{"formula": "ThFe2B2", "sg": "I4/mmm, no. 139", "xc": "DFT-PBEsol", "E_form [eV atom⁻¹]": -0.46}